{"formula": "amorphous InGaZnO4", "case": "O atom (bonded to 2 In, 1 Ga and 1 Zn; 3.71 Å from the defect) at interstitial H (charge +1; as a hydroxyl; nearest metals Ga at 2.3 Å, Zn at 2.5 Å, Zn at 2.5 Å, In at 2.6 Å and Zn at 2.7 Å)", "xc": "HSE06 on r²SCAN geometries", "remark": "such values missed their lab check; a learned potential made the glass; the sign means little, as η is near 1", "¹⁷O QCC (C_Q) [MHz]": 2.40}
{"formula": "amorphous 1:2:1 indium-gallium-zinc oxide", "case": "O atom (bonded to 1 Ga and 3 Zn; 2.78 Å from the defect) at interstitial H (charge -1; as H on metal; nearest metals Zn at 1.7 Å, In at 2.0 Å, In at 2.6 Å, Zn at 3.0 Å and Ga at 3.1 Å)", "xc": "HSE06 on r²SCAN geometries", "remark": "such values missed their lab check; a learned potential made the glass; usually not the lowest form at this charge; the sign means little, as η is near 1", "¹⁷O QCC (C_Q) [MHz]": 1.93}